Computed values

DFT (r2SCAN) run on a Si vacancy near the interface of SiO2 on Si(001) (model 3), 0.6 Å into the Si from interface 2, at a site bonded to 2 O + 2 Si (remark: one site in one model; a metastable level in HSE06; includes a wider rearrangement of the stack; not converged with the cell's size; the same calculation in HSE06 missed its lab check) finished: transition level above valence band of Si (-1/-2) = 0.75 eV